Simulation summary

Crystal  Space group  System  Method  Result
BeCd<sub>2</sub>O<sub>3</sub>  Imm2  (001) plane strained biaxially by -2.4%  MS1  strain energy per atom 5.614 meV per atom; mean biaxial stress (tension positive) -2.951 GPa
NaScBi<sub>2</sub>O<sub>6</sub>  R3  (0001) plane strained biaxially by -3%  PBEsol  strain energy per atom 17.09 meV per atom; mean biaxial stress (tension positive) -6.566 GPa
Cd<sub>3</sub>HgTe<sub>4</sub>  R3m  ε = +2.25% along [1-100], all other strain components zero  PBEsol  strain energy per atom 3.412 meV per atom; uniaxial stress σ (positive in tension) 1.401 GPa
KGaSe2  C2/c  +2.4% biaxial strain in the (001) plane  PET-OMAD-S (machine-learned potential)  strain energy per atom 2.440 meV per atom; mean biaxial stress (tension positive) 0.522 GPa
NaLi<sub>2</sub>AcP<sub>2</sub>  P-3m1  -4.5% biaxial (0001) strain at constant perpendicular cell length  SCAN+rVV10  strain energy per atom 40.72 meV per atom; mean biaxial stress (tension positive) -8.264 GPa
HgP<sub>2</sub>  Pna2<sub>1</sub>  +0.75% [001] uniaxial strain  PET-OMat-S (machine-learned potential)  strain energy per atom 0.236 meV per atom; uniaxial stress σ (positive in tension) 0.425 GPa
MgBeGe<sub>2</sub>P<sub>4</sub>  I-4  (001) plane strained biaxially by -3.6%  PBEsol  strain energy per atom 20.10 meV per atom; mean biaxial stress (tension positive) -4.795 GPa
Na<sub>2</sub>AsPS<sub>4</sub>  P1  +2% [001] uniaxial strain  r2SCAN+D3(BJ)  strain energy per atom 0.470 meV per atom; uniaxial stress σ (positive in tension) 0.315 GPa
Ti<sub>3</sub>MoCuNi  I4/mmm  (110) plane strained biaxially by +1%  EAM (force field)  strain energy per atom 1.311 meV per atom; mean biaxial stress (tension positive) 1.374 GPa
2H-tungsten diselenide  P6<sub>3</sub>/mmc  ε = +3% along [11-20], all other strain components zero  PET-OMAD-S+D3(BJ) (machine-learned potential)  strain energy per atom 10.72 meV per atom; uniaxial stress σ (positive in tension) 5.909 GPa
stannite-type copper zinc germanium selenide  -  -3.6% [100] uniaxial strain  PET-MAD-S 1.6 (machine-learned potential)  strain energy per atom 3.942 meV per atom; uniaxial stress σ (positive in tension) -1.526 GPa
SnGe  P6<sub>3</sub>mc  +1% [0001] uniaxial strain  GFN1-xTB (tight binding)  strain energy per atom 0.846 meV per atom; uniaxial stress σ (positive in tension) 0.874 GPa
Al4P3As  I-42m  +1.2% uniaxial strain along [001]  r2SCAN  strain energy per atom 0.865 meV per atom; uniaxial stress σ (positive in tension) 1.118 GPa
tungsten trioxide  Pm-3m  (111) plane strained biaxially by +3.6%  PBEsol+SOC  strain energy per atom 32.78 meV per atom; mean biaxial stress (tension positive) 10.57 GPa
InAl<sub>3</sub>P<sub>4</sub>  P3m1  strained +4.5% in shear between [0001] and [1-100]  GFN1-xTB (tight binding)  strain energy per atom 3.661 meV per atom; shear stress 1.148 GPa
calcium metaniobate  C2/m  +1% biaxial (001) strain at constant perpendicular cell length  BEEF-vdW  strain energy per atom 1.922 meV per atom; mean biaxial stress (tension positive) 2.450 GPa
CsTiO<sub>6</sub>I  P312  (0001) plane strained biaxially by -3%  r2SCAN+D3(BJ)  strain energy per atom 21.64 meV per atom; mean biaxial stress (tension positive) -6.857 GPa
alpha-antimony telluride  -  ε = +1.6% along [1-100], all other strain components zero  SCAN+rVV10  strain energy per atom 1.884 meV per atom; uniaxial stress σ (positive in tension) 1.187 GPa
NaLiCdO<sub>2</sub>  C2/m  (001) plane strained biaxially by +2.25%  r2SCAN  strain energy per atom 5.027 meV per atom; mean biaxial stress (tension positive) 2.711 GPa
alpha-Bi2SeO5  Aem2  +4.5% biaxial strain in the (001) plane, other dimensions held  SevenNet-l3i5+D3(BJ) (machine-learned potential)  strain energy per atom 15.17 meV per atom; mean biaxial stress (tension positive) 2.817 GPa
Ti<sub>3</sub>Pd<sub>5</sub>  P4/mmm  (110) plane strained biaxially by -0.8%  HSE06  strain energy per atom 2.018 meV per atom; mean biaxial stress (tension positive) -2.743 GPa
In<sub>2</sub>Al<sub>5</sub>As<sub>6</sub>Sb  R3m  (0001) plane strained biaxially by -1.5%  MACE-MPA-0+D3(BJ) (machine-learned potential)  strain energy per atom 4.701 meV per atom; mean biaxial stress (tension positive) -2.048 GPa
Sr<sub>2</sub>CaSnTe<sub>2</sub>Se<sub>2</sub>  P2/m  strained +2.4% in shear between [001] and [010]  MACE-MPA-0 (machine-learned potential)  strain energy per atom 1.365 meV per atom; shear stress 0.558 GPa
SrCu2O2  I41/amd  +0.8% uniaxial strain along [110]  r2SCAN+D4  strain energy per atom 0.175 meV per atom; uniaxial stress σ (positive in tension) 0.483 GPa